MoRuSi (molybdenum ruthenium silicide) (space group #216)
functional: MACE-MPA-0 (machine-learned potential)
enthalpy of formation: -0.20 eV per atom

ErYInCd (space group F-43m)
functional: GGA-PBEsol
enthalpy of formation: -0.50 eV per atom

MnZnPd2 (space group Pmmm)
functional: PET-OMat-S (machine-learned potential)
enthalpy of formation: -0.41 eV per atom

In2BSb3 (space group Imm2)
functional: GGA-PBEsol
enthalpy of formation: 0.21 eV per atom